B$_2$Co$_3$ (No. 65) was studied in r²SCAN, where its E$_f$ equals -0.08 eV per atom.
Within r²SCAN+rVV10, BiGeSe$_4$ (No. 13) is found to have an atomic volume of 28.5 Å^3/atom.